With rev-vdW-DF2, we obtain for the band of the symmetric Si-C stretch of CH3 bonded to Si (mixed with the symmetric Si-O stretch of O bonded to two Si; motion of the slab's own bonds; one mode per cell) at the reacting site after the step O-H* + SiMe3Cl → O-SiMe2Cl* + CH4 on (101) surface of α-cristobalite SiO2 with 4.9 Q³ silanols/nm² (1.6 nm² cell) (remark: such values missed their lab check in r2SCAN+rVV10; the product may have lower forms; less sure, as it couples to atoms that were held) a vibrational frequency in the harmonic approximation of 621 cm^-1.

With RPBE at r2SCAN's lattice, we obtain for a vacancy of O next to interstitial H in cubic Sc2O3 (Ia-3) (charge 0, C1 symmetry, local vibrational mode: the highest of 2) (remark: the H fills the vacancy) a vibrational frequency in the harmonic approximation of 1274 cm^-1.

Calculations on solid Fe(C5F5)(C5H5) (C5F5 has SMILES Fc1c(F)c(F)[c-](F)c1F) (molecular crystal, space group P21/m, 2 formula units per primitive cell) with r2SCAN-D4//rev-vdW-DF2 (remark: the same calculation in rev-vdW-DF2 missed its lab check on differences between like compounds) yield an electronic sublimation energy (no vibrational corrections) of 74.3 kJ mol⁻¹, a latent heat of sublimation at 298 K of 69.1 kJ mol⁻¹ and a D4 dispersion contribution to the static sublimation energy of 43.0 kJ mol⁻¹.

With DD-RSH-CAM, we obtain for I incorporated on the Se sublattice in 2H-molybdenum(IV) selenide a nearest-neighbour I–Mo distance, charge state 0 of 2.72 Å, an I off-site displacement, q = 0 of 0.26 Å, a nearest-neighbour I–Mo distance, charge state -1 of 2.82 Å and an I off-site displacement, q = -1 of 0.31 Å.

Calculations on an O atom (bonded to 3 In; 3.90 Å from the defect) at interstitial H (charge +1; as a hydroxyl; nearest metals Ga at 2.4 Å, Ga at 2.5 Å, In at 2.6 Å, Ga at 2.9 Å and In at 3.3 Å) in a-InGaO (In:Ga = 1:2) with r²SCAN (remark: not checked against measurements; a learned potential made the glass; includes a lasting rearrangement of the glass; without the cell's charged background, about 0.2 eV higher per unit of positive charge; with the core hole its sign may differ) yield an O 1s binding energy shift in the initial-state approximation, relative to the O mean in the pristine film of -0.45 eV and a change in the atom's initial-state O 1s binding energy on introducing the defect of -0.34 eV.

With r²SCAN, we obtain for elemental ruthenium (Fm-3m, #225) (in biaxial tension in (111), equal strains in the plane, free along its normal) (remark: run without spin, though a magnetic state lies lower at the highest stress) a minimum phonon frequency over q-points commensurate with a small supercell at a biaxial strain of 2% (excluding acoustic modes at Γ, imaginary given as negative) of 0.56 THz.

With r²SCAN, we obtain for a pair made of B incorporated on the Si sublattice and B incorporated on the Si sublattice in 3C-carborundum (F-43m, #216) (3C polytype, charge 0, Cs symmetry, local vibrational mode: the 4th highest of 4, mostly of atoms other than the defect's B and B, in a phonon gap) a kinetic energy fraction of the mode localised on the largest contributor of the 3 C neighbours at 1.64 Å from the defect B of 0.41, a kinetic energy fraction of the mode localized on the 2nd largest contributor of the 3 C neighbors at 1.64 Å from the defect B of 0.21, an E_kin(atom)/E_kin(mode) for the defect B farther from its nearest C of 0.07 and a fraction of the mode's kinetic energy on a C atom 1.64 Å from the defect's B atom (3rd largest fraction among 3 such atoms) of 0.05.

With CCSD(T)//ωB97X-D3(BJ), we obtain for the gas-phase electron-impact dissociative ionization ZrCl3(NCO) + e⁻ → Cl⁺ + ZrCl2(NCO) + 2e⁻ (remark: not checked against measurements) a thermochemical threshold Eth(0 K) of 17.84 eV.

Calculations on the reaction CH3(g) + H* → CH4(g) (abstraction by a radical) at a surface Ge atom next to Ge on H-covered Si(001)-2×1 (2.36 nm² cell) with transition-state theory on HSE06-D3(BJ)//r2SCAN+rVV10 with a CCSD(T) cluster correction (remark: r2SCAN+rVV10 missed its lab check on barriers) yield a log10 of the barrier-crossing rate in s⁻¹ per vacant site from the gas phase at 400 °C and 1 Torr of 4.3, a log10 of the barrier-crossing rate in s⁻¹ per vacant site from the gas phase at 600 °C and 1 Torr of 4.5, a log10 of the barrier-crossing rate in s⁻¹ per vacant site from the gas phase at 800 °C and 1 Torr of 4.6 and a log10 of the barrier-crossing rate in s⁻¹ per vacant site from the gas phase at 1000 °C and 1 Torr of 4.7.

With r²SCAN, we obtain for cleavage through a sheet of interstitial H in the (10-10) plane of gallium mononitride (P63mc, #186) (wurtzite structure, 3.02 H per nm² or 1 per 2 primitive cells of the plane, neutral cell, cut between atomic planes 1.84 Å apart, with Ga and N outermost on both sides) a rigid decohesion energy at an opening of 0.25 Å of 0.364 J m-2, a rigid decohesion energy at an opening of 0.45 Å of 0.893 J m-2, a rigid decohesion energy at an opening of 0.65 Å of 1.432 J m-2, a rigid decohesion energy at an opening of 0.9 Å of 2.010 J m-2, a rigid decohesion energy at an opening of 1.4 Å of 2.684 J m-2 and a rigid decohesion energy at an opening of 2.2 Å of 3.021 J m-2.

With HSE06 on r2SCAN+rVV10 geometries, we obtain for polar orthorhombic (Pca21) Hf0.75Zr0.25O2 with Sr on 6.25% of the cation sites and compensating vacancies on 3.12% of the O sites (stress-free, one quasi-random Hf23Zr7Sr2O62 cell, uniform polarization reversal with the polar and spacer layers swapping roles) (remark: the band's highest image may be no saddle) a calculated energy band gap (at the transition state) of 5.31 eV.

With HSE06 on r2SCAN+rVV10 geometries, we obtain for polar orthorhombic (Pca21) ZrO2 with La on 6.25% of the cation sites and compensating vacancies on 1.56% of the O sites (clamped to the polar phase's (111) plane at 0% biaxial strain, in its own lowest orientation, one quasi-random Zr30La2O63 cell) (remark: not checked against measurements) an offset of the highest occupied level from that of the polar Pca2_1 film, aligned at the anions of 0.00 eV and a ΔEC relative to the polar Pca21 film (aligned at the anions) of 0.00 eV.